Simulation summary

When a Si vacancy–H complex near the Si3N4/Si(001) interface (z = 1.2 Å into Si, with z = 0 at interface 1) is calculated with DFT-r2SCAN (remark: one site in one model; includes a wider rearrangement of the stack; its rebonding leaves an atom further out short of a bond; not checked against measurements), the E_b (positive if bound) vs. H_i at a depth of 8.5 Å in Si, at E_F = E_v(Si) is 2.32 eV.